When a neutral H interstitial in Ge3N4 (I-43d) (28-atom cell, Ge-rich) is calculated with PBEsol+D3(BJ) (remark: doubtful: it includes the strain energy of another functional's geometry), the ΔEf is 0.84 eV.